Calculated properties

[r2SCAN+SOC] Pt2Zn3Ge2 (P63/mmc), aluminum incorporated on the zinc sublattice (Al_Zn) (9-fold site), 1 in 18: average DOS within approximately ±0.4 eV of the Fermi level = 0.261 states/eV per atom
[r2SCAN+rVV10] Co2Pt2Ni3 (R-3m), (11-20) face, 5.2 Å film (remark: doubtful: it includes the strain energy of another functional's geometry): surface energy = 2.44 J m⁻²
[HSE] CsRb3Hg4 (P1): volume = 47.6 A^3/atom
[PET-OMat-S (machine-learned potential)] Sr4Cu2Al3 (C2/m): arithmetic mean of the Voigt and Reuss shear moduli = 14.07 GPa, modulus of elasticity (Hill average) = 35.96 GPa, Poisson's ratio (Hill) = 0.279, vL (polycrystal) = 3.549 km s⁻¹, transverse acoustic velocity vT in polycrystalline form = 1.966 km s⁻¹, Debye characteristic temperature from elastic data = 213.9 K
[WC] bcc elemental tantalum, (001) face, 4.9 Å film: average DOS within approximately ±0.2 eV of the Fermi level = 0.797 states/eV per atom
[r2SCAN+D3(BJ)] SnPtS2Se2 (Cm), sheet, 4 layers: cleaving energy = 0.38 J m⁻²
[GGA-PBEsol] YScPd4Cu2 (Cmmm): volume = 15.7 A^3/atom
[WC] Pd3Ag8 (C2/m), (001) surface, 9.8 Å film: average DOS within approximately ±0.2 eV of the Fermi level = 0.309 states/eV per atom
[HSE] Cd5HgS4Se2 (P3m1), neutral sulfur vacancy (V_S) (site 4 of 4), 36-atom cell: theoretical max. energy gap near EF = 1.432 eV, theoretical highest occupied to lowest unoccupied eigenvalue gap = 1.432 eV
[r2SCAN+rVV10] Ba6PdN (C2/m), lead incorporated on the palladium sublattice (Pb_Pd), 16.7% Pb: average DOS within approximately ±0.4 eV of the Fermi level = 0.973 states/eV per atom
[optB88-vdW] GaInAs2 (Pmc21), (110) face, 10.7 Å film: electron affinity χ = 4.24 eV
[optB86b-vdW] CoGe (cobalt monogermanide) (Pnma), (001) face, 9.1 Å film: work function = 4.68 eV
[vdW-DF] scheelite-type LuVO4 (I41/a) (remark: doubtful: it includes the strain energy of another functional's geometry): enthalpy of formation = -3.19 eV/atom
[BEEF-vdW] InAlTe2 (R3m), (11-20) surface, 10.1 Å film: electron affinity χ = 4.53 eV
[GGA-PBEsol] CoCu3Al (I4mm), (110) face, 7.5 Å film: average DOS within approximately ±0.2 eV of the Fermi level = 0.734 states/eV per atom, spin polarisation near the Fermi level = -45.16 %, highest spin magnetic moment among all atomic sites = 1.777 μB
[HSE] La2PoH4 (R-3m): theoretical max. energy gap near EF = 2.141 eV, theoretical highest occupied to lowest unoccupied eigenvalue gap = 2.141 eV
[SevenNet-l3i5 (machine-learned potential)] La2Au4CuGa3 (P-4m2), nickel incorporated on the gold sublattice (Ni_Au) (site 2 of 3), 1 in 16: energy of substitution = 0.27 eV
[rVV10] PdCuBr6 (C2/m): lowest optical phonon frequency at Γ (imaginary shown as negative) = 31.68 cm⁻¹
[OFR2] YNb2Al4 (I4/mmm): average DOS within approximately ±0.4 eV of the Fermi level = 0.595 states/eV per atom
[TM] Al5Se8 (F-43m), (001) face, 5.2 Å film: theoretical band gap = 0.00 eV
[HSE] Hf7C3 (R-3m), neutral carbon vacancy (V_C) (site 2 of 2), 30-atom cell: average DOS within approximately ±0.4 eV of the Fermi level = 0.451 states/eV per atom
[rVV10] CaS2C2O6F6 (R-3), atomically thin sheet, 1 layer (remark: doubtful: two programs disagree under rVV10): electron affinity χ = 1.76 eV
[SevenNet-l3i5 (machine-learned potential)] CaAu2In (P63/mmc): lowest optical phonon frequency at Γ (imaginary shown as negative) = 39.53 cm⁻¹
[r²SCAN] Nb3Te4 (P63/m), V substituting for Nb, 1 in 12: average DOS within approximately ±0.4 eV of the Fermi level = 0.428 states/eV per atom